Simulation summary

Formula  Symmetry  Theory  Inverse range of the screening [Å⁻¹]
rhombohedral YOF  R-3m  a fit to the RPA's screening (on r2SCAN's bands)  1.47